* the gas-phase dissociative electron attachment e⁻ + Si(CF3)F → Si(CF3)⁻ + F: CCSD(T)//ωB97X-D3(BJ) (remark: not checked against measurements) thermodynamic energy threshold E_thr at 0 K 4.36 eV
* electron-induced loss of a singly charged iodine cation from gas-phase PtI3 leaving neutral PtI2 and 2 free electrons: ωB97M-V//ωB97X-D3(BJ) (remark: not checked against measurements; includes a large, rough spin-orbit shift) thermodynamic energy threshold E_thr at 0 K 11.49 eV
* gas-phase dissociative ionization e⁻ + SnEt → Sn⁺ + C2H5 + 2 e⁻: ωB97M-V//ωB97X-D3(BJ) (remark: not checked against measurements) thermodynamic energy threshold E_thr at 0 K 9.08 eV
* gas-phase DEA reaction ZrOI + e⁻ → ZrO + I⁻: r2SCAN-D4//ωB97X-D3(BJ) (remark: not checked against measurements; a ground state's spin is unsure) thermodynamic energy threshold E_thr at 0 K 0.53 eV